{"formula": "ULa₂S₅", "sg": "Pnma", "xc": "DFT-r2SCAN", "mean net atomic charge of La from Bader analysis [e]": 1.93, "mean net atomic charge of U from Bader analysis [e]": 2.14, "mean net atomic charge of S from Bader analysis [e]": -1.20}
{"formula": "MnCr₂V", "sg": "I4/mmm", "xc": "DFT-r2SCAN", "absorptive part of the interband relative permittivity at 3 eV": 21, "absorptive part of the interband relative permittivity at 5 eV": 11}
{"formula": "Eu2ZnCoO2Se2", "sg": "P3m1", "xc": "DFT-r2SCAN", "m(Co) [μ_B]": -2.04}
{"formula": "TlGdPo₂", "sg": "R3̄m", "case": "gadolinium-155 Mössbauer spectra", "xc": "r²SCAN+rVV10", "gadolinium isomer shift δ_IS (rel. to source in SmPd₃ matrix) [mm/s]": 0.54, "quadrupolar coupling constant at the Gd nucleus [mm/s]": -0.32, "V_zz(Gd) [×10²¹ V/m²]": -0.72, "η of the EFG at Gd": 0.17}